When Mg4 O5 Sr1 [P21/m, no. 11] is calculated with r²SCAN, the volumetric mass density is 3.80 g/cm³, the signed distance to the hull of all other phases (positive above) is 109 meV atom⁻¹ and the atomisation energy per atom is 5.15 eV atom⁻¹.
When Mn1 O4 Ta1 [I41md, no. 109] is calculated with r²SCAN, the volumetric mass density is 7.45 g/cm³ and the atomisation energy per atom is 6.43 eV atom⁻¹.
We ran r2SCAN+rVV10 on Fe6 Ga3 Ir2 V1 [Imm2, no. 44] and found that its volumetric mass density is 10.74 g/cm³, its signed distance to the hull of all other phases (positive above) is 56 meV atom⁻¹, its atomisation energy per atom is 5.12 eV atom⁻¹ and its electronic density of states at the Fermi level N(EF) is 0.55 per eV per atom.
When Cu1 Ni2 O5 Pt1 [Cmmm, no. 65] is calculated with r2SCAN+U, the volumetric mass density is 8.00 g/cm³, the signed distance to the hull of all other phases (positive above) is 33 meV atom⁻¹ and the electronic density of states at the Fermi level N(EF) is 0.22 per eV per atom.
When Ta2Ni8Cu2Zn5Al3 [R-3m] is calculated with r²SCAN, the volumetric mass density is 9.12 g/cm³, the signed distance to the hull of all other phases (positive above) is 31 meV atom⁻¹, the atomisation energy per atom is 4.29 eV atom⁻¹ and the electronic density of states at the Fermi level N(EF) is 0.49 per eV per atom.
When Bi2 Sb1 Se5 [C2/m, no. 12] is calculated with r2SCAN+rVV10, the volumetric mass density is 6.73 g/cm³, the signed distance to the hull of all other phases (positive above) is 44 meV atom⁻¹ and the atomisation energy per atom is 3.00 eV atom⁻¹.
When La4NiGa3 [Pmm2] is calculated with r²SCAN, the volumetric mass density is 6.46 g/cm³, the signed distance to the hull of all other phases (positive above) is 40 meV atom⁻¹, the atomisation energy per atom is 4.17 eV atom⁻¹ and the electronic density of states at the Fermi level N(EF) is 0.87 per eV per atom.
We ran r²SCAN on Fe6 O19 Ta4 [P-31m, no. 162] and found that its volumetric mass density is 5.31 g/cm³ and its atomisation energy per atom is 6.12 eV atom⁻¹.
We ran r²SCAN on Co8 Hf5 In5 Rh2 [I4/m, no. 87] and found that its volumetric mass density is 11.41 g/cm³, its signed distance to the hull of all other phases (positive above) is 4 meV atom⁻¹, its atomisation energy per atom is 5.04 eV atom⁻¹ and its electronic density of states at the Fermi level N(EF) is 0.29 per eV per atom.
When Na1 Pb1 Pd2 [Fm-3m, no. 225] is calculated with r2SCAN+rVV10, the volumetric mass density is 10.29 g/cm³, the signed distance to the hull of all other phases (positive above) is 49 meV atom⁻¹, the atomisation energy per atom is 3.53 eV atom⁻¹ and the electronic density of states at the Fermi level N(EF) is 0.41 per eV per atom.
When NaSmUO5 [P21/c] is calculated with r²SCAN, the volumetric mass density is 6.97 g/cm³.
We ran r²SCAN on Ag1 Ga1 O5 Si1 [P2, no. 3] and found that its volumetric mass density is 3.64 g/cm³, its signed distance to the hull of all other phases (positive above) is 82 meV atom⁻¹ and its atomisation energy per atom is 4.84 eV atom⁻¹.
When Al4Ge3SiSe4 [Pm] is calculated with r2SCAN+rVV10, the volumetric mass density is 3.86 g/cm³, the signed distance to the hull of all other phases (positive above) is 13 meV atom⁻¹ and the atomisation energy per atom is 4.14 eV atom⁻¹.
We ran r2SCAN+rVV10 on BiTeS4 [P1] and found that its volumetric mass density is 4.62 g/cm³, its signed distance to the hull of all other phases (positive above) is 55 meV atom⁻¹ and its atomisation energy per atom is 3.03 eV atom⁻¹.
When MgAlSb [R-3] is calculated with r2SCAN+rVV10, the volumetric mass density is 3.56 g/cm³, the signed distance to the hull of all other phases (positive above) is 213 meV atom⁻¹, the atomisation energy per atom is 2.90 eV atom⁻¹ and the electronic density of states at the Fermi level N(EF) is 0.29 per eV per atom.
We ran r2SCAN+U on Ga1 O6 Sc2 Ti1 [R-3, no. 148] and found that its volumetric mass density is 4.01 g/cm³ and its signed distance to the hull of all other phases (positive above) is 81 meV atom⁻¹.
We ran r2SCAN+rVV10 on Y2SbO5 [I4mm] and found that its volumetric mass density is 5.42 g/cm³, its signed distance to the hull of all other phases (positive above) is 308 meV atom⁻¹, its atomisation energy per atom is 6.05 eV atom⁻¹ and its electronic density of states at the Fermi level N(EF) is 0.07 per eV per atom.
We ran r²SCAN on Ti2Ga2N [P-6m2] and found that its volumetric mass density is 5.86 g/cm³, its signed distance to the hull of all other phases (positive above) is 70 meV atom⁻¹, its atomisation energy per atom is 4.98 eV atom⁻¹ and its electronic density of states at the Fermi level N(EF) is 0.41 per eV per atom.
When Ga2 Mn1 O2 Ru3 Zr6 [R-3m, no. 166] is calculated with PBEsol, the volumetric mass density is 8.47 g/cm³, the signed distance to the hull of all other phases (positive above) is 35 meV atom⁻¹ and the electronic density of states at the Fermi level N(EF) is 0.56 per eV per atom.
When SrCaAg2Bi2 [P21/m] is calculated with r2SCAN+rVV10, the volumetric mass density is 7.57 g/cm³, the signed distance to the hull of all other phases (positive above) is 10 meV atom⁻¹, the atomisation energy per atom is 3.26 eV atom⁻¹ and the electronic density of states at the Fermi level N(EF) is 0.01 per eV per atom.
When Al2 Fe1 O6 V1 [R3, no. 146] is calculated with r2SCAN+U, the volumetric mass density is 4.56 g/cm³.
When Ge1 S7 V2 [P1, no. 1] is calculated with r2SCAN+rVV10, the volumetric mass density is 2.98 g/cm³, the signed distance to the hull of all other phases (positive above) is 56 meV atom⁻¹, the atomisation energy per atom is 4.25 eV atom⁻¹ and the electronic density of states at the Fermi level N(EF) is 0.17 per eV per atom.
We ran PBEsol on Ni9Ge [P4/m] and found that its volumetric mass density is 9.42 g/cm³, its signed distance to the hull of all other phases (positive above) is 28 meV atom⁻¹ and its electronic density of states at the Fermi level N(EF) is 1.59 per eV per atom.
We ran r²SCAN on Cu2 Li2 O3 [C2/c, no. 15] and found that its volumetric mass density is 4.54 g/cm³, its signed distance to the hull of all other phases (positive above) is 83 meV atom⁻¹ and its atomisation energy per atom is 4.03 eV atom⁻¹.
When Ti4Fe3CoSb4 [P-43m] is calculated with r²SCAN, the volumetric mass density is 7.12 g/cm³, the signed distance to the hull of all other phases (positive above) is 31 meV atom⁻¹, the atomisation energy per atom is 4.39 eV atom⁻¹ and the electronic density of states at the Fermi level N(EF) is 0.52 per eV per atom.
We ran r²SCAN on Ca1 Co2 Zn3 [P6/mmm, no. 191] and found that its volumetric mass density is 6.11 g/cm³, its signed distance to the hull of all other phases (positive above) is 131 meV atom⁻¹, its atomisation energy per atom is 2.72 eV atom⁻¹ and its electronic density of states at the Fermi level N(EF) is 0.35 per eV per atom.
We ran r²SCAN on Cu2 O3 Ta1 [P2/c, no. 13] and found that its volumetric mass density is 8.24 g/cm³, its signed distance to the hull of all other phases (positive above) is 53 meV atom⁻¹, its atomisation energy per atom is 5.92 eV atom⁻¹ and its electronic density of states at the Fermi level N(EF) is 0.13 per eV per atom.
We ran r2SCAN+U on Ga1 Mo1 O4 [P21/c, no. 14] and found that its volumetric mass density is 5.98 g/cm³ and its signed distance to the hull of all other phases (positive above) is 47 meV atom⁻¹.
We ran r2SCAN+U on Ba1 Ni2 O3 [I41/amd, no. 141] and found that its volumetric mass density is 6.25 g/cm³ and its signed distance to the hull of all other phases (positive above) is 148 meV atom⁻¹.
We ran r²SCAN on Ti2GeO2 [C2/m] and found that its volumetric mass density is 5.46 g/cm³, its signed distance to the hull of all other phases (positive above) is 117 meV atom⁻¹, its atomisation energy per atom is 5.96 eV atom⁻¹ and its electronic density of states at the Fermi level N(EF) is 0.38 per eV per atom.
When Ag1 As1 Co1 [Pnma, no. 62] is calculated with r2SCAN+rVV10, the volumetric mass density is 9.04 g/cm³, the signed distance to the hull of all other phases (positive above) is 213 meV atom⁻¹, the atomisation energy per atom is 3.68 eV atom⁻¹ and the electronic density of states at the Fermi level N(EF) is 0.34 per eV per atom.
When In2 Mg3 O12 Si3 [Ia-3d, no. 230] is calculated with r²SCAN, the volumetric mass density is 4.51 g/cm³, the signed distance to the hull of all other phases (positive above) is 109 meV atom⁻¹ and the atomisation energy per atom is 5.56 eV atom⁻¹.